Calculated properties

Q: What does GGA-PBEsol give for 2H-lanthanum(II) bromide [#194]?
A: The electronic density of states near the Fermi level (within about 0.2 eV) is 1.451 states/eV per atom.

Q: What does rev-vdW-DF2 give for the (11-20) surface of AgCu2Sn [#187] (6.1 Å thick) (remark: doubtful: the cells may differ in a second way, such as a distortion that only some of them made, so their differences needn't come from the stated change)?
A: The electronic density of states near the Fermi level (within about 0.2 eV) is 0.451 states/eV per atom.

Q: What does GGA-PBEsol give for the (110) surface of fluorite-type CoSi2 [Fm-3m] (7.6 Å film)?
A: The electronic density of states near the Fermi level (within about 0.2 eV) is 0.690 states/eV per atom.

Task: estimate the GGA-PBEsol result for the (1 0 0) surface of Al2Cd [#139] (10.6 Å thick).
Answer: electronic density of states near the Fermi level (within about 0.2 eV) 0.387 states/eV per atom

Q: What does LDA give for the (010) surface of MoSi2C3 [Imm2] (14.5 Å film)?
A: The electronic density of states near the Fermi level (within about 0.2 eV) is 0.380 states/eV per atom.

Q: What does PBE+rVV10L give for the (0 1 0) surface of WMoGeSi3 [#38] (6.8 Å thick) (remark: doubtful)?
A: The electronic density of states near the Fermi level (within about 0.2 eV) is 0.665 states/eV per atom.

Q: What does rVV10 give for SbVS4 [#10] (remark: doubtful)?
A: The electronic density of states near the Fermi level (within about 0.2 eV) is 0.399 states/eV per atom.

Q: What does r²SCAN give for the (010) surface of PtPdMg2 [C2/m] (9.0 Å film)?
A: The electronic density of states near the Fermi level (within about 0.2 eV) is 0.408 states/eV per atom.

Task: estimate the GGA-PBEsol result for the (11-20) surface of MoWN2 [#187] (5.7 Å thick).
Answer: electronic density of states near the Fermi level (within about 0.2 eV) 0.400 states/eV per atom

Q: What does GGA-PBE give for the (11-20) surface of calcium subnitride [#166] (10.7 Å thick)?
A: The electronic density of states near the Fermi level (within about 0.2 eV) is 0.359 states/eV per atom.

Q: What does rev-vdW-DF2 give for the (10-10) surface of α-ditantalum carbide (13.4 Å thick)?
A: The electronic density of states near the Fermi level (within about 0.2 eV) is 0.638 states/eV per atom.

Q: What does BLYP give for the (1 1 0) surface of FeCo2NiB2 [#42] (3.6 Å thick)?
A: The electronic density of states near the Fermi level (within about 0.2 eV) is 0.957 states/eV per atom, the spin polarisation near the Fermi level is -57.21 % and the maximum local spin moment is 2.708 μ_B.